compound & space group & system & theory & remark & result & experimental value \\
\hline
Na4CaBi2 & I-42d & (101) surface & r2SCAN+rVV10 & perhaps lowered by a distortion & E$_{surf}$ 0.3 J m-2 & - \\
CuBO$_{2}$ & I-4m2 & temperature: 300, mass of: B, mass: 27.0 & Boltzmann equation in r2SCAN, with B's mass set to 27 & - & directionally averaged κ$_{L}$ at room temperature from the r2SCAN phonon BTE with one element's mass altered 84.80 W/m·K; lattice thermal conductivity along the most conductive direction at room temperature (BTE, r2SCAN, atomic mass of one element changed) 97.84 W/m·K; r2SCAN BTE phonon thermal conductivity κ$_{ph}$ in the direction of poorest heat conduction at room temperature, with one element assigned a different mass 58.73 W/m·K; κ$_{lat}$ anisotropy ratio (max/min) at room temperature from the r2SCAN phonon BTE with mass substitution on a single element 1.67; isotopically pure average lattice thermal conductivity at room temperature (r2SCAN, BTE, one element's mass changed) 93.13 W/m·K; mean relative phonon linewidth at room temperature (BTE, r2SCAN, one element's mass changed) 0.59 % & - \\
CaMgS2 & R-3m & - & DD-r2SCANH & - & calculated band gap E$_{g}$ 4.5 eV & - \\
RbKBa2Ti2Nb2O12 & Pm & - & HSE06 & - & calculated band gap with SOC 3.80 eV & - \\
Ti$_{9}$N$_{8}$ & P-31m & spin-orbit: if heavy & r2SCAN with the coupling to phonons & - & γ (r2SCAN, with SOC correction if any) 23.65 mJ/(mol K²) & - \\
MgCd$_{2}$Sb$_{6}$ & I4$_{1}$22 & - & r2SCAN+rVV10 & - & theoretical density 5.79 g/cm3; formation energy ΔE$_{cp}$ relative to the most competing phases 24 meV per atom; cohesive energy per atom 2.46 eV atom⁻¹ & - \\
Ag8BrCl & Amm2 & (001) surface & r2SCAN+rVV10 & - & E$_{surf}$ 0.2 J m-2 & - \\
(10-12)-oriented NbMo$_{2}$Tc$_{3}$ surface & P-3m1 & - & r2SCAN+rVV10 & - & workfunction 4.7 eV & - \\
L12 CoPt$_{3}$ & - & - & r2SCAN & - & G 97 GPa; Young's modulus (Y) 257 GPa & - \\
InSb$_{3}$O$_{6}$ & P2$_{1}$/c & gap: own, wavelength: 193, period: 100, width: 30, height: 150 & Meep, on r2SCAN+rVV10 & - & WGP transmittance at 193 nm 28 % & - \\
Ba$_{3}$GaN$_{3}$HF & P-1 & - & r2SCAN with the gap of HSE06, with independent particles & - & k (film, λ = 193 nm) 1.19; refractive index n of the film at 193 nm 2.11 & - \\
Pt2Ag2B & P63/mmc & - & r2SCAN & - & theoretical density 14.05 g/cm3; formation energy ΔE$_{cp}$ relative to the most competing phases 41 meV per atom; cohesive energy per atom 4.79 eV atom⁻¹; electronic DOS g(E$_{F}$) 0.54 per eV per atom & - \\
Ba$_{16}$GeO$_{17}$ & P2$_{1}$/m & gap: HSE06, wavelength: 589, thickness: 500 & r2SCAN+rVV10 with independent particles and HSE06's gap, where absorption reaches 1 per μm & - & photon energy at which the absorption coefficient reaches 1 μm⁻¹ 1.63 eV & - \\
Rh2O3(II)-type Al$_{2}$O$_{3}$ & - & - & a fit to the RPA's screening (on r2SCAN's bands) & - & inverse screening length 1.50 Å⁻¹ & - \\
Li$_{2}$Ag$_{4}$Te$_{3}$ & P-3m1 & gap: HSE06 & Meep, on r2SCAN+D4 with the gap of HSE06 & - & best focus (BF) difference between two pitches on the photomask 9.9 nm; photomask dense-line image contrast 92.9 % & - \\
GdLuO3 & R-3 & - & HSE06 & - & calculated band gap E$_{g}$ 5.7 eV & - \\
Hf3SnO8 & P-43m & - & PBEsol & - & incompressibility 230 GPa & - \\
ThMn$_{3}$NiP$_{12}$ & R-3 & - & r2SCAN & the magnetic order is undecided & maximum magnetic moment on an individual atom 1.26 μ_B; J$_{s}$ 0.05 T; modulus of the electron spin polarization P(E$_{F}$) 92 %; min(E$_{non}$-FM) − E$_{FM}$ 4 meV per magnetic atom & - \\
RbRhTe2 & P63/mmc & - & r2SCAN+rVV10 & - & magnetic moment per atom 0.0 Bohr magnetons per atom & - \\
LiLaInNbN$_{4}$ & I-4 & - & r2SCAN & - & magnetic moment per atom 0.0 Bohr magnetons per atom & - \\
RuSi$_{7}$ & R-3 & - & HSE06 & - & calculated band gap E$_{g}$ 0.4 eV & - \\
TlF & P4/nmm & - & r2SCAN+rVV10 & - & theoretical density 9.07 g/cm3; formation energy ΔE$_{cp}$ relative to the most competing phases -239 meV per atom; cohesive energy per atom 3.48 eV atom⁻¹ & TlF (Pbcm): density 8.23 g/cm³ (277 K), cohesive energy 582 kJ/mol (heats of formation) \\
(110)-oriented PrRe$_{4}$B$_{4}$ surface & P4$_{2}$/n & - & r2SCAN & - & E$_{surf}$ 2.1 J m-2 & - \\
AlCrMoO$_{6}$ & P4$_{2}$nm & - & r2SCAN+U & - & atomic volume 10 A^3/atom & - \\
BaSc$_{4}$O$_{6}$ & Cmcm & - & r2SCAN & - & spectral width of the transparent region above the lowest plasmon frequency 2.99 eV; hyperbolic window width ΔE 0.22 eV; chroma C* 36; L* value 44; a* 18; b* (yellowness/blueness) 32 & - \\
In$_{3}$Al$_{5}$O$_{12}$ & Ia-3d & - & r2SCAN & - & theoretical density 5.38 g/cm3; formation energy ΔE$_{cp}$ relative to the most competing phases 49 meV per atom; cohesive energy per atom 5.67 eV atom⁻¹ & - \\
CuPt$_{2}$VO$_{7}$ & P-1 & - & r2SCAN+U & - & calculated band gap E$_{g}$ 0.9 eV & - \\
TaSi2 & P6222 & - & a learned potential, quasi-harmonic to first order, on a structure that the potential relaxed and DFT didn't & - & average linear thermal expansion coefficient at room temperature (machine-learning potential) 7.0 ppm/°C; linear thermal expansivity α averaged over 300–1000 K with a machine-learned force field 7.7 ppm/°C; average Grüneisen parameter at room temperature from a machine-learning potential 1.60; thermal pressure coefficient at room temperature from a machine-learning potential 4.00 MPa/K; lattice thermal expansion coefficient (1/a)(da/dT) at room temperature with an ML potential 7.1 ppm/°C; linear thermal expansion coefficient along the b axis at room temperature from a machine-learned potential 7.1 ppm/°C & linear thermal expansion coefficient 8.9 10⁻⁶/K (hexagonal), linear thermal expansion coefficient 8.9 10⁻⁶/K (hexagonal, in the basal plane, 293 to 1273 K) \\
Au$_{5}$Zn$_{4}$Al & P4/mmm & - & r2SCAN & - & calculated band gap E$_{g}$ 0.0 eV & - \\
Hf$_{4}$CN$_{3}$ & I4/mmm & - & r2SCAN & - & magnetic moment per atom 0.0 Bohr magnetons per atom & - \\
cubic Mg$_{3}$N$_{2}$ & - & - & r2SCAN & - & calculated band gap E$_{g}$ 2.2 eV & band gap 2.8 eV (anti-bixbyite) \\
BaSr$_{4}$Ca & P-3m1 & - & r2SCAN & - & ΔH$_{f}$ 0.0 eV atom⁻¹ & - \\